First-principles data

Compound  Case  Method  Remark  Result
clean a-HfO2  etch step *HfF + HF(g) → *HfF-F + H (on 1 O), where F is shared with Hf (HF splitting its H-F bond; once the site has reacted with 1 HF), periodic surface cell, 1.19 nm² in area  r2SCAN+rVV10  not checked against measurements; one patch of a glass that a learned potential made  reactant adsorption energy before reaction (negative means binding) -0.61 eV; reaction energy from the separated reactants to the product -0.55 eV
hydroxylated α-Al2O3(0001), with 15.3 bridging OH per nm²  reaction O-H* + TaCl5 → O-TaCl4* + HCl (first ligand exchange), 1.37 nm² cell  ωB97M-V//r2SCAN+rVV10  r2SCAN+rVV10 missed its lab check on barriers; a lower path may exist; the path ends above the lowest product, and the step's own rise may be far lower  overall reaction barrier, maximum energy rise from any state to a subsequent state, including product desorption 0.92 eV
α-cristobalite SiO2(101) with 4.9 single silanols per nm²  band of the Si-O stretch of OH bonded to Si (mixed with the wag of SiH2 bonded to N and O; the lower in wavenumber of 2 such; 2 modes per cell) at the reacting site after the step O-SiMe3* + SiH2(NEt2)2 → O-SiH2(NEt2)* + SiMe3(NEt2) (earlier: SiMe3(NMe2) binds at O-H and loses NMe2 as HNMe2), 1.6 nm² cell  PBEsol  the product may have lower forms  mean bond length ⟨r⟩ of the stretching bonds 1.641 Å
amorphous Ga-Zn-O with Ga:Zn = 1:5  O atom (bonded to 4 Zn; 3.99 Å from the defect) at interstitial H (charge +1; as a hydroxyl; nearest metals Zn at 2.3 Å, Zn at 2.3 Å, Zn at 2.4 Å, Zn at 2.6 Å and Zn at 2.9 Å)  r2SCAN  not checked against measurements; a learned potential made the glass; without the cell's charged background, about 0.2 eV higher per unit of positive charge; with the core hole its sign may differ  ΔE_B(O 1s, initial state) with respect to the pristine-film O average 0.24 eV; initial-state ΔBE(O 1s) vs. the same atom without the defect 0.33 eV
bare Ag(111)  ordered monolayer of the sulfonic acid C18H38O3S (R-SO3H → RSO3* + ½ H2, R = octadecyl)  optB88-vdW on rev-vdW-DF2 geometries  this kind of calculation missed its lab check  packing density with the lowest energy per molecule among 3.47, 3.97 and 4.63 4.63 molecules/nm²
Si vacancy with added 4 H near the interface of SiO2 on 4H-SiC(11-20)  distance 2.3 Å from interface 1 into 4H-SiC  r2SCAN  one site in one model; the defect moves or rebonds away from this site; a broken-symmetry spin state; not checked against measurements  binding energy of 4 H relative to free atoms (positive = bound), in charge state 0 before and after 15.05 eV
the gas-phase dissociation SbCl3(NHMe2)⁺ (in loosely held pieces) → SbCl2(NHMe2)⁺ + Cl  -  ωB97M-V//ωB97X-D3(BJ)  not checked against measurements  dissociation energy at 0 K 1.46 eV
4H-SiC  oxygen substitutional on carbon adjacent to a magnesium substitutional on silicon (O_C–Mg_Si), 4H, charge state -1, S = 1/2, hexagonal C and quasi-cubic Si sites, approximately Cs symmetry  PBEsol on HSE06 geometries  -  total carbon spin population 0.30 electrons; total magnesium spin population 0.00 electrons; total oxygen spin population 0.03 electrons; total silicon spin population 0.67 electrons